Calculated properties

Task: estimate the ωB97M-V//ωB97X-D3(BJ) result for gaseous MoCl(CO)2⁺ (triplet, cation of: dicarbonylchloromolybdenum) (remark: a ground state's spin is unsure).
Answer: quintet-state electronic energy with respect to the triplet state 0.10 eV